compound & case & theory & remark & length of the shortest tungsten–tungsten bond [Å] & d_max(W–W) [Å] & W–C(ads) bond length [Å] \\
\hline
uncovered (110) face of tungsten & surface W atom (bonded to 10 W, and to C of the adsorbate; level with the adsorbate-free surface's top heavy atom) beside reacted SiMe2(NMe2)2 (split into C5H15N2Si (on W) and CH3 (on W)), coverage 0.88 per nm² & r2SCAN+rVV10 & other products may be lower & 2.67 & 3.17 & 2.27 \\